Within DFT-r2SCAN, HfNbTi2C4 [Cm] is found to have an a-axis lattice constant of 10.45 Å, a cell parameter along the b axis of 3.149 Å, a cell length c of 5.446 Å, a crystallographic density D_x of 7.814 g/cm3, an average nearest-neighbor distance of 2.186 Å and a conventional unit cell angle β of 100.0 deg.